First-principles data

According to HISS, interstitial Rh in monoclinic HfO2 (P21/c) (net spin 1 μB at charge +4 and 0 μB at charge +3) (remark: an unsure charge correction) has a total mass-weighted distortion ΔQ (+4/+3) of 1.82 amu^½ Å and a peak atomic displacement for the +4/+3 charge-state pair of 0.07 angstrom.
According to r²SCAN, interstitial Na in α-quartz SiO2 (P3221) (net spin 0 μB at charge +1 and 1 μB at charge 0) (remark: one charge is never the lowest (negative U)) has a total mass-weighted distortion ΔQ (+1/0) of 7.31 amu^½ Å and a peak atomic displacement for the +1/0 charge-state pair of 0.77 angstrom.
At the HISS level, an indium-vacancy complex (In_{Si}–v_{Si}) in c-Si (total magnetic moment 1 μB for q = 0 and 2 μB for q = -1) (remark: it has rearranged away from the named sites; the spin is unsure) shows a total mass-weighted distortion ΔQ (0/-1) of 2.15 amu^½ Å and a peak atomic displacement for the 0/-1 charge-state pair of 0.19 angstrom.
According to DD-r2SCAN, a nitrogen vacancy defect (v_{N}) in beta-Si3N4 (P63/m) (N site with 3 Si ligands, mean bond length 1.74 Å, net spin moment 1 μB when the charge is -2 and 0 μB when it is -3) has a total mass-weighted distortion ΔQ (-2/-3) of 1.62 amu^½ Å and a peak atomic displacement for the -2/-3 charge-state pair of 0.15 angstrom.
At the HSE level, a silicon vacancy defect (v_{Si}) in 3C-SiC (net magnetization 2 μB (q = 0), 3 μB (q = -1), metastable geometry for q = 0) (remark: may be a broken-symmetry spin state) shows a total mass-weighted distortion ΔQ (0/-1) of 0.67 amu^½ Å and a peak atomic displacement for the 0/-1 charge-state pair of 0.06 angstrom.
According to DD-r2SCAN, W on Ga's site in wurtzite GaN (P63mc) (net spin 0 μB at charge +3 and 1 μB at charge +2) has a total mass-weighted distortion ΔQ (+3/+2) of 1.41 amu^½ Å and a peak atomic displacement for the +3/+2 charge-state pair of 0.08 angstrom.